Simulation summary

Q: What does r2SCAN+rVV10 give for a shorted capacitor of wurtzite Al0.67Sc0.33N (0001) between Ru(0001) electrodes (8 cation planes thick, ordered alloy with zigzag chains of the rarer cation, hcp Ru strained to fit the film, abrupt single-domain model, planes counted from the interface that the polarization points away from) (remark: not checked against measurements)?
A: The out-of-plane component of the cation–anion relative polar displacement for cation layer 7 is 0.51 Å and the out-of-plane component of the cation–anion relative polar displacement for cation layer 8 is 0.55 Å.

Q: What does r2SCAN+rVV10 give for a shorted capacitor of wurtzite ZnO (0001) between O-ended RuO2(101) electrodes (8 cation planes thick, rutile RuO2 strained to fit the film, abrupt single-domain model, planes counted from the interface that the polarization points away from) (remark: not checked against measurements)?
A: The out-of-plane component of the cation–anion relative polar displacement for cation layer 7 is 0.59 Å and the out-of-plane component of the cation–anion relative polar displacement for cation layer 8 is 0.60 Å.

Task: estimate the r2SCAN+rVV10 result for (0001)-oriented wurtzite-type AlN between Co(0001) electrodes at zero bias (8 cation planes thick, hcp Co strained to fit the film, abrupt single-domain model, planes counted from the interface that the polarization points away from) (remark: not checked against measurements; an electrode reconstructed).
Answer: out-of-plane component of the cation–anion relative polar displacement for cation layer 7 0.59 Å and out-of-plane component of the cation–anion relative polar displacement for cation layer 8 0.63 Å

Task: estimate the r2SCAN+rVV10 result for a shorted capacitor of tetragonal (P4mm) BaTiO3 (001) between Au(001) electrodes (17 cation planes thick, ending in BaO, fcc Au strained to fit the film, abrupt single-domain model, planes counted from the interface that the polarization points away from) (remark: not checked against measurements).
Answer: out-of-plane component of the cation–anion relative polar displacement for cation layer 7 0.10 Å, out-of-plane component of the cation–anion relative polar displacement for cation layer 8 0.11 Å, out-of-plane component of the cation–anion relative polar displacement for cation layer 9 0.09 Å, out-of-plane component of the cation–anion relative polar displacement for cation layer 10 0.11 Å, out-of-plane component of the cation–anion relative polar displacement for cation layer 11 0.09 Å and out-of-plane component of the cation–anion relative polar displacement for cation layer 12 0.11 Å

Q: What does r2SCAN+rVV10 give for a shorted metal-ferroelectric-metal structure of Pca2_1 Hf₀.₅Zr₀.₅O₂(001) with Ti-terminated TiN(111) as top and bottom electrodes (8 cation planes thick, ordered alloy, rock-salt TiN strained to fit the film, abrupt single-domain model, polarization counted from cubic fluorite, with 1/2 O added for each outermost cation at its top interface, polarized away from the top interface, planes counted from the interface that the polarization points away from) (remark: not checked against measurements; the film became distorted at an interface)?
A: The out-of-plane component of the cation–anion relative polar displacement for cation layer 7 is 0.18 Å.

Q: What does r2SCAN+rVV10 give for (0001)-oriented wurtzite-type AlN between Ru(0001) electrodes at zero bias (12 cation planes thick, hcp Ru strained to fit the film, abrupt single-domain model, planes counted from the interface that the polarization points away from) (remark: not checked against measurements)?
A: The out-of-plane component of the cation–anion relative polar displacement for cation layer 7 is 0.59 Å, the out-of-plane component of the cation–anion relative polar displacement for cation layer 8 is 0.59 Å, the out-of-plane component of the cation–anion relative polar displacement for cation layer 9 is 0.59 Å, the out-of-plane component of the cation–anion relative polar displacement for cation layer 10 is 0.59 Å, the out-of-plane component of the cation–anion relative polar displacement for cation layer 11 is 0.59 Å and the out-of-plane component of the cation–anion relative polar displacement for cation layer 12 is 0.63 Å.

Q: What does r2SCAN+rVV10 give for a shorted capacitor of wurtzite GaN (0001) between NiAl(110) electrodes (8 cation planes thick, CsCl-type NiAl strained to fit the film, abrupt single-domain model, planes counted from the interface that the polarization points away from) (remark: not checked against measurements)?
A: The out-of-plane component of the cation–anion relative polar displacement for cation layer 7 is 0.65 Å and the out-of-plane component of the cation–anion relative polar displacement for cation layer 8 is 0.70 Å.

Task: estimate the r2SCAN+rVV10 result for a shorted capacitor of wurtzite Ga0.67Sc0.33N (0001) between Al(111) electrodes (8 cation planes thick, ordered alloy with zigzag chains of the rarer cation, fcc Al strained to fit the film, single domain, planes counted from the interface that the polarization points away from) (remark: not checked against measurements; an electrode reconstructed; an interface reacted).
Answer: out-of-plane component of the cation–anion relative polar displacement for cation layer 7 0.59 Å and out-of-plane component of the cation–anion relative polar displacement for cation layer 8 0.65 Å

Task: estimate the r2SCAN+rVV10 result for a wurtzite-type Zn₀.₆₇Mg₀.₃₃O(0001) capacitor with Nb-terminated NbN(111) electrodes at zero bias (8 cation planes thick, ordered alloy with zigzag chains of the rarer cation, rock-salt NbN strained to fit the film, single domain, planes counted from the interface that the polarization points away from) (remark: not checked against measurements; an interface reacted).
Answer: out-of-plane component of the cation–anion relative polar displacement for cation layer 7 0.60 Å and out-of-plane component of the cation–anion relative polar displacement for cation layer 8 -0.24 Å

Q: What does r2SCAN+rVV10 give for a shorted capacitor of wurtzite Al0.67Sc0.33N (0001) on Pt(111) and under Al(111) (8 cation planes thick, ordered alloy with zigzag chains of the rarer cation, fcc Pt and fcc Al strained to fit the film, abrupt single-domain model, polarized away from the top interface, planes counted from the interface that the polarization points away from) (remark: not checked against measurements; an electrode reconstructed)?
A: The out-of-plane component of the cation–anion relative polar displacement for cation layer 7 is 0.54 Å and the out-of-plane component of the cation–anion relative polar displacement for cation layer 8 is 0.59 Å.

Q: What does r2SCAN+rVV10 give for (0001)-oriented wurtzite-type ZnO between Ru(0001) electrodes at zero bias (8 cation planes thick, hcp Ru strained to fit the film, abrupt single-domain model, planes counted from the interface that the polarization points away from) (remark: not checked against measurements)?
A: The out-of-plane component of the cation–anion relative polar displacement for cation layer 7 is 0.65 Å and the out-of-plane component of the cation–anion relative polar displacement for cation layer 8 is 0.72 Å.

Task: estimate the r2SCAN+rVV10 result for a short-circuited metal-insulator-metal stack (metal: Pt(111), insulator: wurtzite Ga₀.₆₇Sc₀.₃₃N(0001)) (single-domain ordered alloy film of 8 cation planes, less abundant cation in zigzag chains, atomically sharp contacts to fcc platinum strained to the film, first plane at the interface P points away from) (remark: not checked against measurements).
Answer: out-of-plane component of the cation–anion relative polar displacement for cation layer 7 0.59 Å and out-of-plane component of the cation–anion relative polar displacement for cation layer 8 0.65 Å

Q: What does r2SCAN+rVV10 give for t-BaTiO₃(001) (space group P4mm) between TiC(001) electrodes in short circuit (17 cation planes thick, ending in TiO2, rock-salt TiC strained to fit the film, abrupt single-domain model, planes counted from the interface that the polarization points away from) (remark: not checked against measurements; the electrode is strained by up to 8.2%)?
A: The out-of-plane component of the cation–anion relative polar displacement for cation layer 7 is 0.09 Å, the out-of-plane component of the cation–anion relative polar displacement for cation layer 8 is 0.07 Å, the out-of-plane component of the cation–anion relative polar displacement for cation layer 9 is 0.09 Å, the out-of-plane component of the cation–anion relative polar displacement for cation layer 10 is 0.07 Å, the out-of-plane component of the cation–anion relative polar displacement for cation layer 11 is 0.09 Å and the out-of-plane component of the cation–anion relative polar displacement for cation layer 12 is 0.07 Å.

Task: estimate the r2SCAN+rVV10 result for a short-circuited metal-insulator-metal stack (metal: Mo(110), insulator: wurtzite AlN(0001)) (8 cation planes thick, bcc Mo strained to fit the film, abrupt single-domain model, planes counted from the interface that the polarization points away from) (remark: not checked against measurements).
Answer: out-of-plane component of the cation–anion relative polar displacement for cation layer 7 0.60 Å and out-of-plane component of the cation–anion relative polar displacement for cation layer 8 0.64 Å

Task: estimate the r2SCAN+rVV10 result for a wurtzite AlN (0001) film sandwiched between short-circuited RuO₂-terminated SrRuO₃(001) electrodes (8 cation planes thick, cubic perovskite SrRuO3 strained to fit the film, single domain, planes counted from the interface that the polarization points away from) (remark: not checked against measurements; an electrode reconstructed; an interface reacted).
Answer: out-of-plane component of the cation–anion relative polar displacement for cation layer 7 0.57 Å and out-of-plane component of the cation–anion relative polar displacement for cation layer 8 0.58 Å

Task: estimate the r2SCAN+rVV10 result for tetragonal (P4mm) PbTiO₃(001) sandwiched between SrO-terminated SrRuO₃(001) electrodes under short-circuit conditions (17 cation planes thick, ending in TiO2, cubic perovskite SrRuO3 strained to fit the film, abrupt single-domain model, with Hf in place of all the outermost cations at its top interface, polarized away from the top interface, planes counted from the interface that the polarization points away from) (remark: not checked against measurements).
Answer: out-of-plane component of the cation–anion relative polar displacement for cation layer 7 0.24 Å, out-of-plane component of the cation–anion relative polar displacement for cation layer 8 0.29 Å, out-of-plane component of the cation–anion relative polar displacement for cation layer 9 0.24 Å, out-of-plane component of the cation–anion relative polar displacement for cation layer 10 0.29 Å, out-of-plane component of the cation–anion relative polar displacement for cation layer 11 0.24 Å and out-of-plane component of the cation–anion relative polar displacement for cation layer 12 0.29 Å